Simulation summary

low-density amorphous InGaZnO4 (5.24 g/cm³), O atom (of a hydroxyl; neighbours In at 2.12 Å (which has 5 O), In at 2.19 Å (6 O); H at 0.969 Å; 0.97 Å from the defect) at an O vacancy holding two H (charge +2; as one H on metal and a hydroxyl; the missing O was bonded to 2 In and 1 Ga; nearest metals Ga at 1.8 Å, In at 2.3 Å, In at 2.4 Å, Ga at 3.2 Å and In at 3.4 Å) by HSE06 ΔSCF on r²SCAN geometries (remark: a learned potential made the glass; without the cell's charged background, about 0.2 eV higher per unit of positive charge) -> XPS chemical shift ΔE_b of the O 1s level relative to its mean in the defect-free film 1.68 eV
Al2O3 film on the In0.5Ga0.5As(110) substrate, O atom (bonded to 3 Al at 1.72 to 1.89 Å; 1.2 Å into the amorphous Al2O3 from the interface) in a stack by HSE06 ΔSCF (remark: atoms' shifts narrowly missed their lab check; one small model of the interface; the alloy is an ordered stand-in) -> O 1s core-electron binding energy shift (ΔCEBE), with the a-Al2O3 interior average set to zero -0.57 eV
stack of HfO2 (monoclinic, (010) orientation) between TiN(001) electrodes with its oxygen content raised by 3.7 atoms/nm², O atom (bonded to 1 Al at 1.84 Å and 2 Hf at 2.02 to 2.15 Å; bonded to the added Al; 4.1 Å into the monoclinic HfO2(010) from the electrode's outer plane) at Al on Hf's site (3.3 Å into the monoclinic HfO2(010) from the electrode's outer plane) in a stack by r²SCAN ΔSCF (remark: atoms' shifts narrowly missed their lab check; one small model of the interface) -> defect-induced shift in the O 1s binding energy of the same atom -0.05 eV
film of HfO2 on SiO2-covered Si(001), O atom (bonded to 2 Si at 1.64 Å with an angle of 164°; 2.4 Å into the amorphous SiO2 from the Si/SiO2 interface at the channel's upper face) in a stack by HSE06 ΔSCF (remark: atoms' shifts narrowly missed their lab check; one small model of the interface) -> ΔBE(O 1s) vs. the interior mean of the a-SiO2 on the channel's top surface 0.09 eV
clean (110) surface of tungsten, O atom (in C5MoO5; bonded to C, and to 2 W of the surface) of the adsorbed product of the step Mo(CO)6 → Mo(CO)5* + CO*, θ = 0.88 nm⁻² by PBEsol ΔSCF on r²SCAN+rVV10 geometries (remark: not checked against measurements; the product may have lower forms) -> O 1s XPS chemical shift (work function of the adsorbate-free surface added) from O bound to C in gas-phase molybdenum hexacarbonyl -3.24 eV
alpha-Al2O3, As replacing O, charge +1, atom: O with 3 Al at 1.87 to 2.16 Å and 1 As at 1.98 Å, 2.0 Å from the defect by PBEsol ΔSCF on r²SCAN geometries (remark: such values missed their lab check) -> E_B(O 1s) − E_B(O 1s, perfect crystal) 0.64 eV
Si(100)-(2×1), with one NH2 and one H on each dimer, and every NH2 on the same side of the row, O atom (bonded to Mo; one of 2 alike) of intact adsorbed MoO2Cl2, coverage 0.85 per nm² by PBEsol ΔSCF on r²SCAN+rVV10 geometries (remark: not checked against measurements; at best metastable, as a reacted form is lower; less sure, as electrons probably drifted into a level that the hole pulls down) -> ΔE_B(O 1s) relative to Mo-bonded O in MoO2Cl2 gas -3.64 eV
bare TiN(100), O atom (bonded to C, and to Ti of the surface; O-C 1.22 Å, O-surface Ti 2.14 Å; one of 2 alike) of intact adsorbed tricarbonyl(2,3-dimethylbutadiene)ruthenium, coverage 0.86 per nm² by PBEsol ΔSCF on r²SCAN+rVV10 geometries (remark: not checked against measurements) -> E_B(O 1s) + φ(adsorbate-free surface) − E_B(O 1s of gaseous Ru(dmbd)(CO)3, site bonded to C) -3.91 eV
monoclinic HfO2 (space group P21/c), interstitial H next to interstitial N, charge +2, atom: O with 1 N at 1.44 Å and 3 Hf at 2.21 to 2.39 Å, 1.4 Å from the defect by r²SCAN ΔSCF (remark: such values missed their lab check) -> O 1s binding energy shift with respect to the corresponding site in the pristine bulk 3.29 eV, O 1s core-level binding energy shift relative to the average over O sites in the perfect crystal 3.04 eV, O 1s BE shift due to initial-state effects, relative to the same lattice site in the pristine bulk 3.09 eV, final-state contribution to the O 1s core-level shift relative to the same site in the perfect crystal 0.20 eV
tetragonal SrTiO3 (space group I4/mcm), vacancy of O, charge +2, on the O site with 2 Ti at 1.96 Å and 4 Sr at 2.76 Å, atom: O with 2 Ti at 1.78 to 2.08 Å and 4 Sr at 2.78 to 2.83 Å, 3.9 Å from the defect by r²SCAN ΔSCF (remark: such values missed their lab check) -> O 1s binding energy shift with respect to the corresponding site in the pristine bulk 0.83 eV, O 1s core-level binding energy shift relative to the average over O sites in the perfect crystal 0.84 eV, O 1s BE shift due to initial-state effects, relative to the same lattice site in the pristine bulk 0.73 eV, final-state contribution to the O 1s core-level shift relative to the same site in the perfect crystal 0.10 eV
amorphous In2O3, O atom (neighbours In at 2.12 Å (which has 5 O), In at 2.15 Å (5 O), In at 2.24 Å (4 O), In at 2.43 Å (5 O); 2.59 Å from the defect) at interstitial H (charge -1; as H on metal; nearest metals In at 1.9 Å, In at 1.9 Å, In at 2.6 Å, In at 2.6 Å and In at 3.8 Å) by LAK ΔSCF on r²SCAN geometries (remark: not checked against measurements; a learned potential made the glass; usually not the lowest form at this charge; without the cell's charged background, about 0.2 eV higher per unit of positive charge) -> XPS chemical shift ΔE_b of the O 1s level relative to its mean in the defect-free film -0.02 eV
GeO2 on (001) germanium (model 2), O atom (bonded to 2 Ge at 1.75 Å with an angle of 132°; 3.6 Å from the defect's centre; 1.0 Å into the Ge from the interface) at a Ge dangling bond (backed by two O and one Ge) (charge -1; 1.5 Å into the amorphous GeO2 from the interface) in a stack by HSE06 ΔSCF (remark: atoms' shifts narrowly missed their lab check; one small model of the interface) -> defect-induced shift in the O 1s binding energy of the same atom -0.36 eV
orthorhombic Hf0.5Zr0.5O2 film between (001)-oriented tungsten electrodes, O atom (bonded to 1 Zr at 1.90 Å and 1 W at 1.91 Å with an angle of 142°; 1.7 Å into the orthorhombic Hf0.5Zr0.5O2 from the electrode's outer plane that the polarization points away from) in a stack by r²SCAN ΔSCF (remark: atoms' shifts narrowly missed their lab check; one small model of the interface; the shift's zero is unsure by a few tenths of an eV) -> shift in oxygen 1s binding energy from the average for orthorhombic-phase Hf0.5Zr0.5O2 lying 3 to 5.5 Å from the metal electrode -0.30 eV
SiO2/Si(001), O atom (bonded to 1 H at 0.98 Å and 1 Si at 1.60 Å with an angle of 122°; 3.2 Å from the defect's centre; 3.9 Å into the amorphous SiO2 from the interface) at a Si dangling bond (backed by three O) with added NH2 (charge 0; 2.7 Å into the amorphous SiO2 from the interface) in a stack by PBEsol ΔSCF on HSE06 geometries (remark: atoms' shifts narrowly missed their lab check; one small model of the interface) -> defect-induced shift in the O 1s binding energy of the same atom -0.44 eV, initial-state contribution to the O 1s core-level shift relative to the same atom without the defect -0.29 eV, contribution of final-state screening to the oxygen 1s XPS shift compared with the same atom without the defect -0.15 eV
a-InGaZnO (In:Ga:Zn = 2:1:1), O atom (of a hydroxyl; neighbours Zn at 2.01 Å (which has 4 O), In at 2.29 Å (6 O), In at 2.40 Å (5 O); H at 0.993 Å; 0.99 Å from the defect) at interstitial H (charge +1; as a hydroxyl; nearest metals Zn at 2.3 Å, Zn at 2.3 Å, In at 2.6 Å, Ga at 2.8 Å and In at 3.0 Å) by LAK ΔSCF on r²SCAN geometries (remark: a learned potential made the glass; without the cell's charged background, about 0.2 eV higher per unit of positive charge) -> XPS chemical shift ΔE_b of the O 1s level relative to its mean in the defect-free film 1.91 eV
anatase TiO2 (space group I41/amd), Al on Ti's site next to interstitial H, charge 0, atom: O with 2 Ti at 1.90 to 1.91 Å and 1 Al at 1.91 Å, 1.9 Å from the defect by PBEsol ΔSCF on r²SCAN geometries (remark: such values missed their lab check) -> E_B(O 1s) − E_B(O 1s, perfect crystal) -0.05 eV
amorphous In-Ga-Zn oxide (In:Ga:Zn = 2:3:1), O atom (of a hydroxyl; neighbours In at 2.14 Å (which has 5 O), In at 2.31 Å (6 O), In at 2.38 Å (6 O); H at 0.977 Å; 0.98 Å from the defect) at an O vacancy holding two H (charge +2; as one H on metal and a hydroxyl; the missing O was bonded to 2 In, 1 Ga and 1 Zn; nearest metals Ga at 1.8 Å, In at 2.2 Å, Zn at 2.5 Å, In at 2.5 Å and In at 3.6 Å) by LAK ΔSCF on r²SCAN geometries (remark: a learned potential made the glass; without the cell's charged background, about 0.2 eV higher per unit of positive charge) -> XPS chemical shift ΔE_b of the O 1s level relative to its mean in the defect-free film 1.67 eV
amorphous In-Ga-Zn oxide (In:Ga:Zn = 2:1:2), O atom (neighbours Ga at 1.86 Å (which has 5 O), Zn at 1.96 Å (4 O), In at 2.02 Å (5 O); 2.5 Å from the defect) at interstitial H (charge -1; as H on metal; nearest metals Zn at 1.7 Å, Zn at 1.7 Å, In at 2.7 Å, In at 3.2 Å and Zn at 3.4 Å) by HSE06 ΔSCF on r²SCAN geometries (remark: not checked against measurements; a learned potential made the glass; usually not the lowest form at this charge; without the cell's charged background, about 0.2 eV higher per unit of positive charge) -> XPS chemical shift ΔE_b of the O 1s level relative to its mean in the defect-free film -0.85 eV
amorphous In-Ga-Zn oxide (In:Ga:Zn = 10:1:1), O atom (of a hydroxyl; neighbours Zn at 2.06 Å (which has 4 O), In at 2.24 Å (6 O), In at 2.30 Å (6 O); H at 0.972 Å; 0.97 Å from the defect) at interstitial H (charge -1; as a hydroxyl; nearest metals Zn at 2.5 Å, In at 2.6 Å, In at 2.7 Å, In at 3.4 Å and In at 3.6 Å) by LAK ΔSCF on r²SCAN geometries (remark: a learned potential made the glass; it may ionize in a larger cell; metals trap two of the electrons, and in HSE06 such forms are almost never as stable as charge +1; includes a lasting rearrangement of the glass; without the cell's charged background, about 0.2 eV higher per unit of positive charge) -> XPS chemical shift ΔE_b of the O 1s level relative to its mean in the defect-free film 2.29 eV
amorphous In3GaZn2O8 capped with amorphous Al2O3, O atom (bonded to 1 H at 1.01 Å, 1 Zn at 2.05 Å and 2 In at 2.19 to 2.34 Å; bonded to the added H; 4.0 Å into the amorphous In3GaZn2O8 from the interface) at an O vacancy with added 2 H (charge +4; 5.7 Å into the amorphous In3GaZn2O8 from the interface) in a stack by r²SCAN ΔSCF on HSE06 geometries (remark: atoms' shifts narrowly missed their lab check; one small model of the interface; includes a wider rearrangement of the stack; the passivant doesn't stay bonded at the defect; the defect has rebonded away from its first site) -> defect-induced shift in the O 1s binding energy of the same atom 2.72 eV
orthorhombic Hf0.5Zr0.5O2(100) film on an amorphous SiO2 substrate, O atom (bonded to 2 Zr at 2.04 to 2.25 Å and 2 Hf at 2.24 to 2.28 Å; 2.3 Å from the defect's centre; 2.4 Å into the orthorhombic Hf0.5Zr0.5O2 from the interface) at an O vacancy (charge 0; 3.0 Å into the orthorhombic Hf0.5Zr0.5O2 from the interface) in a stack by PBEsol ΔSCF on HSE06 geometries (remark: atoms' shifts narrowly missed their lab check; one small model of the interface; the alloy is an ordered stand-in) -> core-level O 1s binding-energy shift (relative to the mean line inside the orthorhombic Hf0.5Zr0.5O2 without the defect) 0.22 eV, initial-state part of the O 1s shift (relative to the mean line inside the orthorhombic Hf0.5Zr0.5O2 without the defect) 0.26 eV, O 1s core-level shift due to final-state effects, taking as reference the mean line inside the defect-free orthorhombic Hf0.5Zr0.5O2 film -0.04 eV
a-SiO2 on a-InGaZnO4 (model 2), O atom (bonded to 1 Si at 1.63 Å, 1 Zn at 1.91 Å and 1 In at 2.18 Å; 0.9 Å into the amorphous InGaZnO4 from the interface) in a stack by PBEsol ΔSCF on HSE06 geometries (remark: atoms' shifts narrowly missed their lab check; one small model of the interface) -> O 1s core-electron binding energy shift (ΔCEBE), with the a-InGaZnO4 interior average set to zero 1.06 eV, initial-state O 1s CLS (vs. a-InGaZnO4 interior average) 0.31 eV, final-state screening component of the O 1s XPS shift from the mean line in the bulk-like region of the amorphous InGaZnO4 0.75 eV
bare TiSi2 (001) substrate (C54 phase), O atom (in ClMoO2; bonded to Mo, and to Si and Ti of the surface) of reacted MoO2Cl2 (split into ClMoO2 (on Si and Ti) and Cl (on Ti)), θ = 0.64 nm⁻² by r²SCAN ΔSCF on r²SCAN+rVV10 geometries (remark: not checked against measurements; the thin slab distorts; the surface is metastable, as it has a lower form; other products may be lower) -> O 1s binding energy shift relative to O bonded to Mo in gas-phase MoO2Cl2 (work function of the adsorbate-free surface added) -4.11 eV, initial-state contribution to the oxygen 1s chemical shift from oxygen bonded to molybdenum in MoO2Cl2 vapour, corrected by adding the adsorbate-free substrate's work function -1.35 eV, screening term in ΔE_B(O 1s) relative to Mo-bound O in MoO2Cl2(g), with the adsorbate-free work function φ added to the Fermi-referenced E_B -2.76 eV
amorphous In-Zn-O with In:Zn = 1:3, O atom (neighbours Zn at 1.87 Å (which has 3 O), Zn at 2.06 Å (5 O), In at 2.09 Å (5 O), Zn at 2.13 Å (5 O); 2.45 Å from the defect) at an O vacancy (charge +2; the missing O was bonded to 1 In and 3 Zn; nearest metals Zn at 2.0 Å, Zn at 2.3 Å, In at 2.6 Å, Zn at 2.7 Å and Zn at 3.3 Å) by HSE06 ΔSCF on r²SCAN geometries (remark: not checked against measurements; a learned potential made the glass; without the cell's charged background, about 0.2 eV higher per unit of positive charge) -> XPS chemical shift ΔE_b of the O 1s level relative to its mean in the defect-free film 0.17 eV